Co1 Ge1 Th1 (Cmcm)
functional: r²SCAN
mean Bader basin volume (Th): 22.4 Å³
mean Bader basin volume (Co): 16.5 Å³
mean Bader basin volume (Ge): 20.8 Å³